Simulation summary

1. Au4Mg4Sc3 [Immm, no. 71]: r²SCAN magnesium electric field gradient (Vzz) -1.27 ×10²¹ V/m², electric field gradient asymmetry η at the magnesium nucleus 0.57, Mg quadrupolar coupling constant CQ (absolute value) 6.13 MHz, maximum magnesium nuclear quadrupole resonance (NQR) frequency 1.74 MHz
2. C2Ru2Sr [Fddd, no. 70]: r²SCAN ε″ (interband, 3 eV) 16, ε″ (interband, 5 eV) 7.9
3. Li2VTeO6 [Pnn2]: r²SCAN electron effective mass 2.10 m_0
4. Sb3Sn3Y10 [P-62m, no. 189], 119Sn Mössbauer spectrum: r²SCAN isomeric shift of Sn referred to CaSnO3 or SnO2 1.78 mm/s, ΔEQ(Sn) -0.82 mm/s, tin electric field gradient (Vzz) 9.87 ×10²¹ V/m², electric field gradient asymmetry η at the tin nucleus 0.09
5. MnPt8 [Immm, no. 71]: r²SCAN Fermi-level density of states 1.10 per eV per atom
6. KAg2ZrF8 [P-1]: r²SCAN calculated VBM–CBM gap 0.5 eV
7. MgO6V2Zr [P1, no. 1]: HSE06 calculated direct band gap 2.94 eV
8. CeP2S6Tl [P21/c, no. 14]: r2SCAN shifted to the HSE06 gap refractive index along the b axis at 589 nm 2.21, refractive index at 589 nm for light polarized at 4° to a 2.22, index of refraction at 589 nm almost perpendicular to the ab-plane 2.30
9. CaB2C6 [Fmm2]: r²SCAN calcium electric field gradient (Vzz) -4.52 ×10²¹ V/m², electric field gradient asymmetry η at the calcium nucleus 0.18, Ca quadrupolar coupling constant CQ (absolute value) 4.45 MHz, maximum calcium nuclear quadrupole resonance (NQR) frequency 0.951 MHz, boron electric field gradient (Vzz) 3.31 ×10²¹ V/m², electric field gradient asymmetry η at the boron nucleus 0.08
10. Ga6La2Mn [Fm-3m, no. 225]: r²SCAN Ga 4s PDOS per atom integrated over occupied states 1.1, centre of gravity of the occupied Ga 4s states with respect to the Fermi energy -6.03 eV, Ga 4p PDOS per atom integrated over occupied states 2.0, centre of gravity of the occupied Ga 4p states with respect to the Fermi energy -2.82 eV
11. In2S3TeZn [P1, no. 1]: r2SCAN+rVV10 K/G 2.05, compressional wave velocity 3.73 km s⁻¹, vt 2.03 km s⁻¹, vm 2.27 km s⁻¹, TD 227 K, minimum lattice thermal conductivity 0.49 W m-1 K-1
12. Cl6CsLaRb2 [R3, no. 146]: r2SCAN+rVV10 E above hull 77 meV atom⁻¹, cohesive energy of the solid 3.95 eV atom⁻¹, crystallographic density Dx 2.82 g cm⁻³
13. CaPtSn [P-62m]: r²SCAN Fermi-level density of states 0.40 per eV per atom
14. Ca3O7Ru2 [Cmc21, no. 36]: r²SCAN mean Ca Bader volume 11.6 Å^3, mean Ru Bader volume 10.5 Å^3, mean O Bader volume 12.7 Å^3
15. VSbO4 [I41md]: GW (G0W0@HSE06) calculated VBM–CBM gap 2.1 eV
16. Cl8Li2PbPu [P-1, no. 2]: r2SCAN+U mean atoms-in-molecules (AIM) charge on Li 0.90 e, mean atoms-in-molecules (AIM) charge on Pb 1.37 e, mean atoms-in-molecules (AIM) charge on Pu 2.30 e, mean atoms-in-molecules (AIM) charge on Cl -0.69 e